DFT results

formula  space group  system  method  result
RhCo3Ag3Pt  #115  -  WC  density of electronic states g(E) within roughly 0.2 eV on either side of the Fermi level 1.139 states/eV per atom; spin polarization near the Fermi level -65.64 %; largest on-site spin moment 1.902 Bohr magnetons
V3Te4  C2/m  +4.5% shear strain between [100] and [010]  PBEsol  density of electronic states g(E) within roughly 0.2 eV on either side of the Fermi level 0.733 states/eV per atom; spin polarization near the Fermi level 9.14 %; largest on-site spin moment 1.681 Bohr magnetons; ΔE vs. the undeformed cell 7.161 meV atom⁻¹; σ_shear 2.436 GPa
Cu3Al5  #47  -  PBEsol  density of electronic states g(E) within roughly 0.2 eV on either side of the Fermi level 0.339 states/eV per atom
Ti2VNi3  #166  uniaxial strain ε = -1% along [1-100]  r2SCAN  density of electronic states g(E) within roughly 0.2 eV on either side of the Fermi level 1.255 states/eV per atom; ΔE vs. the undeformed cell 0.960 meV atom⁻¹; uniaxial stress (tension positive) -2.479 GPa
B19 TiAu  Pmma  -1.5% uniaxial strain along [010]  PBEsol+SOC  density of electronic states g(E) within roughly 0.2 eV on either side of the Fermi level 0.956 states/eV per atom; magnitude of the largest atomic orbital magnetic moment 0.006 Bohr magnetons
Ag7Zn3  #12  -1% (001) biaxial strain  r2SCAN+D4  density of electronic states g(E) within roughly 0.2 eV on either side of the Fermi level 0.232 states/eV per atom; ΔE vs. the undeformed cell 0.925 meV atom⁻¹; ⟨σ_∥⟩ (tension positive) -1.126 GPa
HgPbMn2Te4  #12  -  LDA  density of electronic states g(E) within roughly 0.2 eV on either side of the Fermi level 0.450 states/eV per atom; spin polarization near the Fermi level 40.22 %; largest on-site spin moment 4.229 Bohr magnetons
Hg7Ag2  #162  in the Au7Ag2 lattice  r2SCAN  density of electronic states g(E) within roughly 0.2 eV on either side of the Fermi level 0.289 states/eV per atom